First-principles data

## trigonal GeSSe (P3m1, No. 156)
PBE+D3(BJ) results
theoretical density: 4.897 g/cm3
mean nearest-neighbour (NN) spacing: 2.495 Å
a-axis length: 3.500 Å
c-axis lattice parameter: 11.74 Å
average nearest-neighbor distance at the 6-coordinate Ge site: 2.495 Å
measured: GeSSe (β): density 3.6 g/cm³ (phase obtained by shock compression)

## tetragonal Sr₂NiWO₆ (strontium nickel tungstate) (P4/mbm, No. 127)
GGA-PBEsol results
theoretical density: 7.112 g/cm3
mean nearest-neighbour (NN) spacing: 2.042 Å
a-axis length: 5.468 Å
c-axis lattice parameter: 8.025 Å
measured: Sr2NiWO6 (tetragonal double perovskite, I4/m): density 6.97 g/cm³ (powder, nanostructure, 292 K, X-ray density, nanocrystalline, 49 nm crystallites, XRD Rietveld refinement)